First-principles data

Formula; Symmetry; Case; experimental value; Method; Remark; Formation enthalpy [eV/atom]
Ca4Fe3B2C3; C2/m; -; -; DFT (PBE); -; 0.11
nickel antimonide (NiSb); Fm-3m; -; NiSb (γ, P63/mmc): formation enthalpy = -66.2 kJ/mol; rSCAN; -; 0.04
ZnSn2CuO4; P4mm; -; -; SevenNet-l3i5 (machine-learned potential); -; -1.08
Ba3HfSn2O9; P-3m1; -; -; DFT (PBEsol); -; -2.68
TaNb3As2P2; Cm; -; -; DFT (PBE); doubtful: it includes the strain energy of another functional's geometry; -0.80
Al7N2P3As2; Imm2; -; -; DFT (PBEsol); -; -0.57
W2SiC; P4/mmm; -; -; DFT (PBE); -; 0.84
Zn2PbGeO6; R3; -; -; DFT (PBEsol); -; -1.37
LaGaPb; P63/mmc; -; -; DFT (PBEsol); -; -0.49
Co2RhAl; Immm; -; -; DFT (PBE); doubtful: it includes the strain energy of another functional's geometry; -0.29
Co3Au3Sn2; R3m; -; -; DFT-LDA; -; 0.14
Ba2Hf2Se3Te3; P-6m2; -; -; DFT (PBE); -; -1.35
EuMg2Sb2; P-3m1; -; -; DFT (PBE); -; -0.74
Cu2ZrBi2; P-3m1; -; -; DFT (PBE); doubtful: it includes the strain energy of another functional's geometry; -0.07
Tm2Co5Sn9; I4/mmm; -; -; DFT (PBE); -; -0.04
InB2AlN4; P3m1; -; -; DFT (PBE); -; -0.34
MgF2; Imma; started as Imma; MgF2 (P42/mnm): formation enthalpy = -1124.2 kJ/mol (298 K); PET-MAD-S 1.6+D3(BJ) (machine-learned potential); -; -3.69
ZrSi4C5; R3m; -; -; DFT (PBE); -; -0.12
CoPdNi2; Pmm2; -; -; PET-OMat-S (machine-learned potential); -; 0.07
Pb2SnSe2Te; I4mm; -; -; PET-MAD-S 1.6 (machine-learned potential); -; -0.51
PbZnTe2; P-4m2; -; -; PET-OMat-S (machine-learned potential); -; -0.29
CoNi2Cu; P2/m; -; -; DFT (PBEsol); -; 0.08
TaRhCo2; P4/mmm; -; -; DFT (PBEsol); -; -0.37
Rb2BiNbO6; Fm-3m; -; -; rSCAN; -; -1.92